Calculated properties

1. amorphous WO3 with 4.1 OH per nm² (a model of tungsten's native oxide), reaction O-H* + MoCl5 → O-MoCl4* + HCl at a full inhibitor layer of butanethiol (bound by BuSH + OH* → C4H9S* + H2O; 4.1 per nm²), less one molecule per cell,, 1.46 nm² cell, gas at 10 Pa: transition-state theory on rev-vdW-DF2//r2SCAN+rVV10 (remark: not checked against measurements; from a constrained structure, not a true saddle; one patch of a glass that a learned potential made; the constraint may raise the top; the true top may be higher; with estimated vibrations) log10 of the rate constant of the reaction from the adsorbed state in s⁻¹ (400 °C) -0.9
2. gaseous Mo(NtBu)F2, name: (tert-butylimido)difluoromolybdenum: ωB97M-V without VV10//ωB97X-D3(BJ) (remark: not checked against measurements) mean static electronic polarizability 14.6 Å³
3. gas-phase ion-pair dissociation e⁻ + AlHF → AlH⁺ + F⁻ + e⁻: CCSD(T)//ωB97X-D3(BJ) (remark: not checked against measurements) thermochemical threshold energy at 0 K 10.22 eV
4. glassy AlN, one H2O molecule, at one cell's lowest site, centred 2.15 Å from the nearest atom of the undisturbed glass, closest contact H to N 1.44 Å: rev-vdW-DF2 on r2SCAN+rVV10 geometries (remark: not checked against measurements; a learned potential made the glass; for the intact gas, which may also react with the glass) solution energy (from the free gas, negative if bound) 0.54 eV
5. single-layer WSe₂ with an amorphous HfO₂ overlayer, added F atom (bonded to 1 Hf at 1.91 Å; 1.3 Å into the amorphous HfO2 from the interface) at an O dangling bond (backed by one Hf) with F in place of the O (charge 0; 1.3 Å into the amorphous HfO2 from the interface) in a stack: HSE06 on HSE06+D3(BJ) geometries (remark: one small model of the interface) intrinsic-atomic-orbital (IAO) charge of F (ground state) -0.49 e
6. a-InGaO (In:Ga = 1:1), metal with a share of the trapped electrons at an O vacancy holding one H (charge -1; with two electrons trapped on metals): LAK ΔSCF on r2SCAN geometries (remark: not checked against measurements; a learned potential made the glass; without the cell's charged background, about 0.2 eV higher per unit of positive charge; some sites may ionize in a larger cell; most sites are probably less stable than at charge +1) core-level Ga 2p binding-energy shift (relative to its element's mean in the defect-free film, mean over 4 sites where that is Ga) -0.45 eV, core-level Ga 2p binding-energy shift (relative to its element's mean in the defect-free film, lowest of 4 sites where that is Ga) -0.53 eV, core-level Ga 2p binding-energy shift (relative to its element's mean in the defect-free film, highest of 4 sites where that is Ga) -0.36 eV, core-level In 3d binding-energy shift (relative to its element's mean in the defect-free film, mean over 13 sites where that is In) -0.51 eV, core-level In 3d binding-energy shift (relative to its element's mean in the defect-free film, lowest of 13 sites where that is In) -1.10 eV, core-level In 3d binding-energy shift (relative to its element's mean in the defect-free film, highest of 13 sites where that is In) -0.15 eV
7. gas-phase reaction La(SiMe3)Cl2 → LaCl2 + SiMe3: r2SCAN-D4//PBE0-D3(BJ) (remark: not checked against measurements) bond dissociation enthalpy at 298 K 210.6 kJ/mol
8. Au3 cluster on W(110), lowest heaped or upright form: r2SCAN+rVV10 shortest Au-Au distance within the cluster 2.63 Å, shortest distance to a surface W atom 2.66 Å, net Bader charge on the cluster -1.20 e, net Hirshfeld spin moment on the cluster 0.0 μB, adhesion energy against the free cluster frozen in this shape (positive if bound) 7.66 eV
9. gas-phase dissociation TiF2(NMe2)⁻ → TiF(NMe2) + F⁻: ωB97M-V//ωB97X-D3(BJ) (remark: not checked against measurements; a ground state's spin is unsure) dissociation energy at 0 K 3.71 eV
10. dissociative electron ionisation of isolated Ni(CO)(PH₃) (products: Ni(PH₃), CO⁺, 2 e⁻): B2GP-PLYP-D3(BJ)//ωB97X-D3(BJ) (remark: not checked against measurements) thermochemical threshold energy at 0 K 16.50 eV
11. H-passivated Si(100)-2×1 surface with H–Si–Si–H dimers, ordered monolayer of the alkene C12H7F17 (Si-H* + R-CH=CH2 → Si-CH2CH2R*, R = 1H,1H,2H,2H-perfluorodecyl): BEEF-vdW on rev-vdW-DF2 geometries (remark: this kind of calculation missed its lab check) packing density with the lowest energy per molecule (out of 2.26 and 3.38) 3.38 molecules/nm²
12. gas-phase oxidative addition Ru(Me-amd)2(CO) + H2 → RuH2(Me-amd)2(CO), Me-amd: N,N'-dimethylacetamidinate: ωB97X-D3(BJ) (remark: a species has a lower, rearranged form) H-H distance (broken bond, in the product) 2.77 Å, H-H Mayer bond order (broken bond, in the product) 0.00, Ru-H distance (new bond in the product) 1.60 Å, Hirshfeld charge on the Ru in the product 0.42 e
13. gaseous Co(SiH3)(CO)4⁺, doublet, cation of: tetracarbonyl(silyl)cobalt: ωB97X-D3(BJ) lowest Hirshfeld spin population on one carbonyl ligand 0.01, highest Hirshfeld spin population on one carbonyl ligand 0.02
14. amorphous In-Zn oxide (In:Zn = 1:2), O atom (neighbours Zn at 1.93 Å (which has 4 O), Zn at 2.00 Å (4 O), Zn at 2.17 Å (4 O), In at 2.23 Å (4 O); 2.59 Å from the defect) at interstitial H (charge -1; as H on metal; nearest metals Zn at 1.6 Å, In at 1.9 Å, Zn at 2.7 Å, Zn at 2.8 Å and Zn at 2.8 Å): r2SCAN ΔSCF (remark: not checked against measurements; a learned potential made the glass; the structure isn't a minimum in HSE06; usually not the lowest form at this charge; without the cell's charged background, about 0.2 eV higher per unit of positive charge) core-level O 1s binding-energy shift (relative to its element's mean in the defect-free film) 0.23 eV
15. Si–O bond-breaking reaction of the HF₂⁻ anion with the tin silicate cluster Si(OH)₃-OSn(OH)₃ in water, 3 further explicit waters, etchant at 1 mol/L, an alternative to the lowest path found, associative path: PBE0-D3(BJ)/SMD//B3LYP-D4 (remark: this method missed its lab check; the metal has fewer neighbors than in many solids, so may react far more easily than its film; the metal may hold too few waters; forms with a further bridge, which can be much lower, were left out) Gibbs energy barrier at 25 °C (largest rise from the reactants or any minimum reached first) 51.2 kJ/mol
16. wurtzite-structure GaN containing 8.33 at.% calcium and 8.33 at.% zirconium relative to total cations, (0001) film at -2% biaxial strain, one quasi-random Ga40Ca4Zr4N48 cell, single domain: r2SCAN+rVV10 (remark: not checked against measurements) piezoelectric constant e33 0.75 C/m², piezoelectric constant e31 -0.62 C/m², piezoelectric constant e15 -0.47 C/m², piezoelectric constant e31,f of a clamped film -0.88 C/m²